Relaxed structures from a DFT study of atomic Cl adsorbed on Si-terminated IrSi(011) (axes b < a < c) precovered with 7.6 Cl per nm²

They can include metastable forms and reference structures, such as a clean host or a free molecule. Learned potentials proposed many of the starting structures, and made any amorphous part.

A slab (Cl13Ir48Si48), relaxed in rev-vdW-DF2 with the first 48 atoms held:
109
Lattice="13.176 0 0 -5.5698 11.9409 0 0 0 22.5" pbc="T T F"
Si 6.923 2.416 6
Si -0.296 2.818 6
Si 2.237 5.401 6
Si 8.194 5.803 6
Si -2.449 8.386 6
Si 3.507 8.788 6
Si 6.04 11.371 6
Si -1.179 11.774 6
Ir 0.398 0.6 6.788
Ir 4.62 2.107 6.788
Ir 8.888 3.585 6.788
Ir -0.066 5.092 6.788
Ir 4.201 6.571 6.788
Ir 8.423 8.078 6.788
Ir -0.485 9.556 6.788
Ir 3.737 11.063 6.788
Ir 6.696 0.194 7.05
Ir 10.963 1.672 7.05
Ir 2.009 3.179 7.05
Ir 6.277 4.657 7.05
Ir -2.677 6.164 7.05
Ir 1.59 7.643 7.05
Ir 5.812 9.15 7.05
Ir -3.096 10.628 7.05
Si 2.703 0.961 7.837
Si 8.66 1.364 7.837
Si 11.193 3.947 7.837
Si 3.973 4.349 7.837
Si 6.506 6.932 7.837
Si -0.713 7.334 7.837
Si 1.82 9.917 7.837
Si 7.777 10.319 7.837
Si 12.434 0.724 8.916
Si 5.215 1.126 8.916
Si 7.747 3.709 8.916
Si 0.528 4.111 8.916
Si 3.061 6.694 8.916
Si 9.018 7.096 8.916
Si -1.625 9.68 8.916
Si 4.331 10.082 8.916
Ir 10.131 0.415 9.704
Ir 1.222 1.894 9.704
Ir 5.444 3.401 9.704
Ir 9.712 4.879 9.704
Ir 0.758 6.386 9.704
Ir 5.025 7.864 9.704
Ir -3.929 9.371 9.704
Ir 0.339 10.849 9.704
Ir -1.375 2.972 9.881
Ir 2.836 4.494 9.879
Ir 2.43 8.947 9.887
Ir 6.643 10.456 9.95
Ir 3.33 0.003 9.991
Ir 7.525 1.507 9.978
Ir 7.126 5.981 9.977
Ir -1.849 7.483 9.98
Si 3.516 2.29 10.729
Si 9.513 2.663 10.727
Si -1.18 5.264 10.74
Si 4.828 5.63 10.745
Si 0.146 8.623 10.745
Si -4.521 11.601 10.745
Si 7.323 8.26 10.778
Si 2.631 11.224 10.769
Si 6.09 2.489 11.834
Si 8.66 5.106 11.843
Si -3.261 8.496 11.846
Si 0.123 2.105 11.898
Si 1.42 5.495 11.896
Si 3.93 8.064 11.859
Si -0.712 11.048 11.852
Si 5.215 11.468 11.861
Ir 2.144 3.269 12.449
Ir 10.979 1.83 12.46
Ir 1.626 7.806 12.486
Ir 6.796 0.299 12.641
Ir 6.34 4.766 12.583
Ir 5.901 9.249 12.574
Ir -3.027 10.759 12.65
Ir -0.506 4.313 12.723
Ir -2.564 6.284 12.654
Ir 7.493 11.801 12.717
Ir 4.159 1.36 12.836
Ir 8.428 2.876 12.836
Ir 3.703 5.843 12.751
Ir 7.977 7.345 12.85
Ir 3.293 10.316 12.828
Ir -0.921 8.838 12.873
Si 1.815 1.083 13.609
Si 4.225 3.644 13.647
Si -0.222 6.577 13.624
Si 9.123 0.675 13.653
Si 10.469 3.907 13.656
Si 5.691 6.915 13.661
Si 8.112 9.634 13.655
Si 1.104 9.865 13.725
Cl 5.542 0.651 14.734
Cl 7.149 3.788 14.703
Cl 4.683 9.58 14.71
Cl -2.176 9.783 14.742
Cl 9.386 6.617 14.755
Cl 1.517 1.285 15.642
Cl 9.245 0.667 15.714
Cl 4.016 3.788 15.695
Cl 10.732 3.806 15.702
Cl 0.1 6.392 15.655
Cl 5.745 6.799 15.728
Cl 7.933 9.783 15.71
Cl 1.195 9.784 15.788

A slab (Cl13Ir48Si48), relaxed in rev-vdW-DF2 with the first 48 atoms held:
109
Lattice="13.176 0 0 -5.5698 11.9409 0 0 0 22.5" pbc="T T F"
Si 6.923 2.416 6
Si -0.296 2.818 6
Si 2.237 5.401 6
Si 8.194 5.803 6
Si -2.449 8.386 6
Si 3.507 8.788 6
Si 6.04 11.371 6
Si -1.179 11.774 6
Ir 0.398 0.6 6.788
Ir 4.62 2.107 6.788
Ir 8.888 3.585 6.788
Ir -0.066 5.092 6.788
Ir 4.201 6.571 6.788
Ir 8.423 8.078 6.788
Ir -0.485 9.556 6.788
Ir 3.737 11.063 6.788
Ir 6.696 0.194 7.05
Ir 10.963 1.672 7.05
Ir 2.009 3.179 7.05
Ir 6.277 4.657 7.05
Ir -2.677 6.164 7.05
Ir 1.59 7.643 7.05
Ir 5.812 9.15 7.05
Ir -3.096 10.628 7.05
Si 2.703 0.961 7.837
Si 8.66 1.364 7.837
Si 11.193 3.947 7.837
Si 3.973 4.349 7.837
Si 6.506 6.932 7.837
Si -0.713 7.334 7.837
Si 1.82 9.917 7.837
Si 7.777 10.319 7.837
Si 12.434 0.724 8.916
Si 5.215 1.126 8.916
Si 7.747 3.709 8.916
Si 0.528 4.111 8.916
Si 3.061 6.694 8.916
Si 9.018 7.096 8.916
Si -1.625 9.68 8.916
Si 4.331 10.082 8.916
Ir 10.131 0.415 9.704
Ir 1.222 1.894 9.704
Ir 5.444 3.401 9.704
Ir 9.712 4.879 9.704
Ir 0.758 6.386 9.704
Ir 5.025 7.864 9.704
Ir -3.929 9.371 9.704
Ir 0.339 10.849 9.704
Ir 7.524 1.508 9.888
Ir -1.853 7.474 9.882
Ir -2.255 11.932 9.878
Ir -1.373 2.98 9.978
Ir 2.849 4.507 9.977
Ir 7.108 5.962 9.95
Ir 2.436 8.952 9.983
Ir 6.642 10.482 9.99
Si 3.503 2.276 10.745
Si -1.166 5.27 10.724
Si 7.297 8.269 10.745
Si 0.141 8.619 10.741
Si 2.624 11.242 10.743
Si -4.54 11.618 10.726
Si 9.501 2.651 10.767
Si 4.831 5.649 10.777
Si 0.122 2.091 11.834
Si 1.405 5.526 11.843
Si 3.948 8.094 11.846
Si 6.086 2.489 11.859
Si 8.628 5.093 11.861
Si -3.273 8.462 11.898
Si -0.751 11.071 11.896
Si 5.182 11.484 11.852
Ir -3.075 10.787 12.447
Ir 6.826 0.291 12.486
Ir -2.542 6.243 12.458
Ir 11.013 1.804 12.637
Ir 2.08 3.279 12.583
Ir 6.327 4.777 12.573
Ir 5.9 9.263 12.647
Ir 7.968 7.298 12.716
Ir 1.648 7.791 12.653
Ir -1.007 8.826 12.724
Ir 4.17 1.346 12.752
Ir 8.397 2.864 12.825
Ir -0.518 4.37 12.831
Ir 3.724 5.853 12.849
Ir 7.519 11.804 12.832
Ir 3.268 10.358 12.867
Si 1.956 0.89 13.646
Si 10.371 4.071 13.649
Si 8.26 9.563 13.607
Si 0.924 10.04 13.623
Si 8.914 0.687 13.721
Si 4.301 3.6 13.662
Si -0.445 6.657 13.654
Si 5.743 6.943 13.654
Cl 11.863 0.816 14.731
Cl 0.848 3.6 14.701
Cl 7.138 3.806 14.707
Cl 4.655 9.622 14.739
Cl 2.469 6.823 14.754
Cl 8.564 9.381 15.642
Cl 2.175 0.761 15.695
Cl 4.171 3.604 15.73
Cl 10.309 4.178 15.71
Cl 5.955 6.843 15.709
Cl -0.648 6.851 15.7
Cl 0.624 10.25 15.655
Cl 8.804 0.737 15.784

A slab (Cl13Ir48Si48), relaxed in rev-vdW-DF2 with the first 48 atoms held:
109
Lattice="13.176 0 0 -5.5698 11.9409 0 0 0 22.5" pbc="T T F"
Si 6.923 2.416 6
Si -0.296 2.818 6
Si 2.237 5.401 6
Si 8.194 5.803 6
Si -2.449 8.386 6
Si 3.507 8.788 6
Si 6.04 11.371 6
Si -1.179 11.774 6
Ir 0.398 0.6 6.788
Ir 4.62 2.107 6.788
Ir 8.888 3.585 6.788
Ir -0.066 5.092 6.788
Ir 4.201 6.571 6.788
Ir 8.423 8.078 6.788
Ir -0.485 9.556 6.788
Ir 3.737 11.063 6.788
Ir 6.696 0.194 7.05
Ir 10.963 1.672 7.05
Ir 2.009 3.179 7.05
Ir 6.277 4.657 7.05
Ir -2.677 6.164 7.05
Ir 1.59 7.643 7.05
Ir 5.812 9.15 7.05
Ir -3.096 10.628 7.05
Si 2.703 0.961 7.837
Si 8.66 1.364 7.837
Si 11.193 3.947 7.837
Si 3.973 4.349 7.837
Si 6.506 6.932 7.837
Si -0.713 7.334 7.837
Si 1.82 9.917 7.837
Si 7.777 10.319 7.837
Si 12.434 0.724 8.916
Si 5.215 1.126 8.916
Si 7.747 3.709 8.916
Si 0.528 4.111 8.916
Si 3.061 6.694 8.916
Si 9.018 7.096 8.916
Si -1.625 9.68 8.916
Si 4.331 10.082 8.916
Ir 10.131 0.415 9.704
Ir 1.222 1.894 9.704
Ir 5.444 3.401 9.704
Ir 9.712 4.879 9.704
Ir 0.758 6.386 9.704
Ir 5.025 7.864 9.704
Ir -3.929 9.371 9.704
Ir 0.339 10.849 9.704
Ir -1.373 2.977 9.887
Ir 2.43 8.944 9.882
Ir 6.638 10.464 9.878
Ir 3.322 0.009 9.977
Ir 7.525 1.515 9.984
Ir 2.841 4.485 9.951
Ir 7.134 5.973 9.992
Ir -1.847 7.478 9.982
Si 9.522 2.652 10.745
Si 4.852 5.632 10.745
Si 7.318 8.262 10.728
Si 0.143 8.634 10.725
Si 2.624 11.235 10.74
Si -4.546 11.601 10.745
Si 3.519 2.289 10.778
Si -1.171 5.252 10.769
Si 6.108 2.524 11.847
Si -3.285 8.458 11.834
Si -0.714 11.075 11.843
Si 0.126 2.094 11.859
Si 8.66 5.075 11.852
Si 1.41 5.496 11.862
Si 3.926 8.076 11.899
Si 5.223 11.467 11.898
Ir 5.948 9.241 12.45
Ir 10.999 1.837 12.489
Ir 1.606 7.801 12.459
Ir 2.098 3.278 12.574
Ir -2.581 6.266 12.642
Ir -3.035 10.735 12.584
Ir 6.805 0.31 12.655
Ir 6.344 4.786 12.651
Ir 3.688 5.83 12.715
Ir 3.297 10.283 12.722
Ir -0.51 4.346 12.828
Ir 7.961 7.328 12.834
Ir -0.95 8.842 12.831
Ir 7.505 11.815 12.751
Ir 4.172 1.373 12.85
Ir 8.448 2.863 12.869
Si 9.149 0.606 13.623
Si 5.618 7.052 13.607
Si 8.029 9.615 13.646
Si 1.888 0.943 13.662
Si 4.308 3.664 13.655
Si 10.473 3.895 13.723
Si -0.252 6.644 13.65
Si 1.094 9.877 13.652
Cl 0.876 3.601 14.708
Cl 7.197 3.811 14.741
Cl 9.345 6.624 14.733
Cl -2.223 9.757 14.701
Cl 5.582 0.646 14.754
Cl 5.318 7.254 15.64
Cl 9.474 0.42 15.654
Cl 1.948 0.827 15.73
Cl 4.129 3.816 15.71
Cl -0.129 6.635 15.712
Cl 1.358 9.775 15.698
Cl 7.819 9.76 15.695
Cl 10.566 3.815 15.786

A slab (Cl13Ir48Si48), relaxed in rev-vdW-DF2 with the first 48 atoms held:
109
Lattice="13.176 0 0 -5.5698 11.9409 0 0 0 22.5" pbc="T T F"
Si 6.923 2.416 6
Si -0.296 2.818 6
Si 2.237 5.401 6
Si 8.194 5.803 6
Si -2.449 8.386 6
Si 3.507 8.788 6
Si 6.04 11.371 6
Si -1.179 11.774 6
Ir 0.398 0.6 6.788
Ir 4.62 2.107 6.788
Ir 8.888 3.585 6.788
Ir -0.066 5.092 6.788
Ir 4.201 6.571 6.788
Ir 8.423 8.078 6.788
Ir -0.485 9.556 6.788
Ir 3.737 11.063 6.788
Ir 6.696 0.194 7.05
Ir 10.963 1.672 7.05
Ir 2.009 3.179 7.05
Ir 6.277 4.657 7.05
Ir -2.677 6.164 7.05
Ir 1.59 7.643 7.05
Ir 5.812 9.15 7.05
Ir -3.096 10.628 7.05
Si 2.703 0.961 7.837
Si 8.66 1.364 7.837
Si 11.193 3.947 7.837
Si 3.973 4.349 7.837
Si 6.506 6.932 7.837
Si -0.713 7.334 7.837
Si 1.82 9.917 7.837
Si 7.777 10.319 7.837
Si 12.434 0.724 8.916
Si 5.215 1.126 8.916
Si 7.747 3.709 8.916
Si 0.528 4.111 8.916
Si 3.061 6.694 8.916
Si 9.018 7.096 8.916
Si -1.625 9.68 8.916
Si 4.331 10.082 8.916
Ir 10.131 0.415 9.704
Ir 1.222 1.894 9.704
Ir 5.444 3.401 9.704
Ir 9.712 4.879 9.704
Ir 0.758 6.386 9.704
Ir 5.025 7.864 9.704
Ir -3.929 9.371 9.704
Ir 0.339 10.849 9.704
Ir 3.313 0.004 9.947
Ir 7.515 1.517 9.895
Ir -1.378 2.981 9.887
Ir 6.638 10.466 9.881
Ir 2.852 4.515 10.003
Ir 7.13 5.968 9.977
Ir -1.835 7.481 9.986
Ir 2.428 8.944 9.96
Si 9.488 2.648 10.74
Si 7.319 8.26 10.718
Si 2.589 11.27 10.734
Si -4.553 11.61 10.73
Si 3.497 2.293 10.766
Si -1.177 5.246 10.781
Si 4.863 5.642 10.773
Si 0.156 8.641 10.756
Si 8.637 5.052 11.844
Si 1.379 5.51 11.843
Si -3.29 8.457 11.825
Si 0.122 2.111 11.855
Si 6.097 2.514 11.881
Si 3.924 8.068 11.868
Si -0.701 11.115 11.876
Si 5.209 11.454 11.898
Ir 5.935 9.221 12.442
Ir 10.992 1.833 12.462
Ir -3.042 10.756 12.534
Ir 6.867 0.332 12.585
Ir 2.073 3.289 12.617
Ir 6.338 4.789 12.633
Ir -2.612 6.258 12.598
Ir 1.627 7.784 12.626
Ir 3.282 10.278 12.7
Ir 7.489 11.812 12.733
Ir 4.168 1.362 12.767
Ir 3.683 5.821 12.794
Ir 7.968 7.335 12.816
Ir -0.994 8.835 12.788
Ir 8.443 2.858 12.889
Ir -0.526 4.382 12.873
Si 9.126 0.597 13.617
Si 1.867 0.953 13.614
Si 5.674 7.043 13.636
Si 8.013 9.622 13.636
Si 1.007 10.037 13.61
Si 4.312 3.608 13.676
Si 10.467 3.861 13.742
Si -0.401 6.666 13.697
Cl 0.858 3.625 14.741
Cl 7.181 3.787 14.744
Cl 9.31 6.575 14.71
Cl 2.493 6.838 14.721
Cl -2.265 9.78 14.666
Cl 9.512 0.368 15.634
Cl 2.06 0.825 15.67
Cl 4.194 3.633 15.743
Cl 5.627 7.123 15.699
Cl 7.814 9.805 15.682
Cl 0.999 10.168 15.67
Cl 10.544 3.771 15.805
Cl -0.53 6.73 15.762

A slab (Cl12Ir48Si48), relaxed in rev-vdW-DF2 with the first 48 atoms held:
108
Lattice="13.176 0 0 -5.5698 11.9409 0 0 0 22.5" pbc="T T F"
Si 6.923 2.416 6
Si -0.296 2.818 6
Si 2.237 5.401 6
Si 8.194 5.803 6
Si -2.449 8.386 6
Si 3.507 8.788 6
Si 6.04 11.371 6
Si -1.179 11.774 6
Ir 0.398 0.6 6.788
Ir 4.62 2.107 6.788
Ir 8.888 3.585 6.788
Ir -0.066 5.092 6.788
Ir 4.201 6.571 6.788
Ir 8.423 8.078 6.788
Ir -0.485 9.556 6.788
Ir 3.737 11.063 6.788
Ir 6.696 0.194 7.05
Ir 10.963 1.672 7.05
Ir 2.009 3.179 7.05
Ir 6.277 4.657 7.05
Ir -2.677 6.164 7.05
Ir 1.59 7.643 7.05
Ir 5.812 9.15 7.05
Ir -3.096 10.628 7.05
Si 2.703 0.961 7.837
Si 8.66 1.364 7.837
Si 11.193 3.947 7.837
Si 3.973 4.349 7.837
Si 6.506 6.932 7.837
Si -0.713 7.334 7.837
Si 1.82 9.917 7.837
Si 7.777 10.319 7.837
Si 12.434 0.724 8.916
Si 5.215 1.126 8.916
Si 7.747 3.709 8.916
Si 0.528 4.111 8.916
Si 3.061 6.694 8.916
Si 9.018 7.096 8.916
Si -1.625 9.68 8.916
Si 4.331 10.082 8.916
Ir 10.131 0.415 9.704
Ir 1.222 1.894 9.704
Ir 5.444 3.401 9.704
Ir 9.712 4.879 9.704
Ir 0.758 6.386 9.704
Ir 5.025 7.864 9.704
Ir -3.929 9.371 9.704
Ir 0.339 10.849 9.704
Ir 7.527 1.504 9.908
Ir 7.11 5.965 9.949
Ir -1.848 7.475 9.888
Ir -2.259 11.935 9.882
Ir -1.376 2.975 9.967
Ir 2.852 4.51 9.985
Ir 2.429 8.947 9.956
Ir 6.643 10.484 9.995
Si -1.164 5.261 10.731
Si 7.295 8.271 10.749
Si 0.135 8.619 10.742
Si -4.542 11.62 10.732
Si 3.5 2.279 10.75
Si 9.505 2.652 10.768
Si 4.835 5.653 10.771
Si 2.638 11.224 10.767
Si 0.116 2.098 11.833
Si 1.403 5.521 11.838
Si 3.955 8.11 11.844
Si 6.084 2.483 11.858
Si 8.627 5.105 11.86
Si -3.272 8.468 11.893
Si -0.787 11.097 11.859
Si 5.182 11.494 11.854
Ir 6.815 0.282 12.514
Ir -2.541 6.252 12.464
Ir -3.085 10.79 12.458
Ir 11.014 1.826 12.642
Ir 2.07 3.276 12.59
Ir 6.324 4.779 12.564
Ir 1.665 7.796 12.633
Ir 7.969 7.306 12.721
Ir 5.904 9.264 12.659
Ir 4.161 1.357 12.763
Ir 8.39 2.871 12.822
Ir 3.717 5.844 12.837
Ir -1.008 8.826 12.76
Ir 7.505 11.806 12.834
Ir -0.514 4.397 12.857
Ir 3.3 10.402 12.936
Si 0.938 10.034 13.418
Si 5.739 6.941 13.647
Si 8.265 9.568 13.618
Si 8.918 0.722 13.745
Si 1.944 0.892 13.655
Si 4.298 3.607 13.666
Si 10.367 4.085 13.654
Si -0.456 6.663 13.682
Cl 11.851 0.826 14.739
Cl 0.844 3.596 14.714
Cl 7.133 3.815 14.703
Cl 2.47 6.801 14.744
Cl 4.697 9.644 14.774
Cl 2.146 0.769 15.708
Cl 4.167 3.616 15.735
Cl 10.297 4.205 15.716
Cl 5.939 6.835 15.705
Cl -0.621 6.911 15.732
Cl 8.547 9.385 15.657
Cl 8.751 0.754 15.811
